First-principles data

Task: estimate the DFT-PBEsol result for BaSn2 (P63/mmc).
Answer: DOS within ~0.4 eV of EF 0.340 states/eV per atom, ħω_p,ab 2.356 eV, ⟨ρλ⟩ (orientational average) 51.88 10⁻¹⁶ Ω m², in-plane ρ0 × λ (⊥ c) 47.54 10⁻¹⁶ Ω m² and ρ0 × λ (∥ c) 63.46 10⁻¹⁶ Ω m²